Calculated properties

formula, space group, system, theory, remark, result
SnPt3S4Se4, P3m1, "S_Pt^{0} defect (site 2 of 3), vs. pure elements, 48 atoms/cell", r²SCAN+D3(BJ), -, energy of formation 2.2 eV
BaPdGa6, P4/mmm, "Li_Pd defect, substituted fraction x = 1/4", rev-vdW-DF2, doubtful: it includes the strain energy of another functional's geometry, substitution energy E_sub 1.2 eV